{"compound": "second intermediate in the aqueous cleavage of the Si-As bond of SiF3-AsH2 (a cluster model of arsenic-doped silicon) by water", "system": "3 further explicit waters, in pure water, associative path; at this point: adduct", "method": "ωB97M-V/SMD//B3LYP-D4", "Si(central)–As(leaving) Wiberg index": 0.88, "intrinsic atomic orbital partial charge on the central silicon atom [e]": 1.72, "IAO atomic charge on the departing As atom [e]": -0.15, "WBI(Si–O, new bond)": 0.65}